Calculated properties

With r²SCAN-L, we obtain for Pb$_2$MoO$_4$ (space group I4/mmm, no. 139) a calculated E$_{gap}$ of 0.00 eV.